Computed values

Q: What does SevenNet-l3i5 (machine-learned potential) give for a sheet of Nb₄Te₃SSe₄ (remark: doubtful: the cell and its end members may not have kept one structure)?
A: The energy of mixing from NbSSe and NbTeSe as such sheets is -16.82 meV/atom.